CdSiP2 (I-42d): theory against experiment

Thermal expansion at 300 K
- calculated, r²SCAN: 4.689 10⁻⁶/K
- calculated, PBEsol: 4.122 10⁻⁶/K
- calculated, PET-OMAD-S (machine-learned potential): 2.106 10⁻⁶/K
- measured: 11 10⁻⁶/K (along a, 300 to 570 K)
- measured: 0 10⁻⁶/K (along c, 300 to 570 K)

Lattice thermal conductivity at 300 K
- calculated, PET-OMat-S (machine-learned potential): 11.78 W/(m K)
- calculated, Boltzmann equation in r²SCAN: 12.72 W/(m K)
- calculated, PET-OMAD-S (machine-learned potential): 10.71 W/(m K)
- calculated, Boltzmann equation in r²SCAN+rVV10: 12.82 W/(m K)
- calculated, r²SCAN: 13 W/(m K)
- calculated, Boltzmann equation in the hybrid HSE06, by the Boltzmann equation in HSE06: 13.77 W/(m K)
- calculated, PBEsol: 12.06 W/(m K)
- measured: 13.6 W/(m K) (thermal conductivity, chalcopyrite, single crystal)

Lattice constant c
- calculated, vdW-DF3-opt2: 10.53 Å
- calculated, PBEsol: 10.5 Å
- calculated, PBE+D3: 10.43 Å
- calculated, BEEF-vdW: 10.52 Å
- calculated, PBE: 10.58 Å
- calculated, PBE0: 10.48 Å
- calculated, AM05: 10.53 Å
- calculated, RPBE: 10.64 Å
- calculated, revPBE: 10.62 Å
- calculated, HSE06+D3: 10.35 Å
- calculated, LDA: 10.46 Å
- calculated, optB86b-vdW: 10.53 Å
- calculated, r²SCAN: 10.48 Å
- calculated, HSE06: 10.49 Å
- measured: 10.423 Å (tetragonal)

Pressure slope of the gap
- calculated, r²SCAN: -28.6 meV/GPa
- measured: -7 meV/GPa (chalcopyrite, pseudodirect gap, absorption)

Direct gap
- calculated, RS-DDH: 1.93 eV
- calculated, r²SCAN: 1.61 eV
- calculated, PBEsol: 1.24 eV
- calculated, mBJ: 2.09 eV
- calculated, r²SCANh: 2.07 eV
- calculated, BEEF-vdW: 1.58 eV
- calculated, GW (G₀W₀@HSE06): 2.05 eV
- calculated, PBE0, on the r²SCAN structure: 2.66 eV
- calculated, PBE: 1.42 eV
- calculated, r²SCAN+SOC: 1.60 eV
- calculated, GW (G₀W₀@r²SCAN): 2.03 eV
- calculated, G₀W₀@r²SCAN, on the r²SCAN structure: 2.12 eV
- calculated, B3LYP, on the r²SCAN structure: 2.58 eV
- calculated, HSE06: 2.01 eV
- measured: 2.65 eV (smallest direct gap, chalcopyrite, 293 K, thermoreflectance)
- measured: 2.71 eV (smallest direct gap, 300 K, reflectance spectra)
- measured: 2.75 eV (smallest direct gap, chalcopyrite, 300 K, A, B, C transitions unresolved, electroreflectance)

Density
- calculated, PBE: 3.88 g/cm³
- calculated, HSEsol: 4.05 g/cm³
- calculated, r²SCAN: 3.96 g/cm³
- calculated, r²SCAN+rVV10: 3.99 g/cm³
- calculated, optB86b-vdW: 3.95 g/cm³
- calculated, r²SCANh: 3.97 g/cm³
- calculated, PBEsol: 4.02 g/cm³
- calculated, HSE06: 3.96 g/cm³
- calculated, HSE06+D3: 4.11 g/cm³
- measured: 4 g/cm³ (chalcopyrite)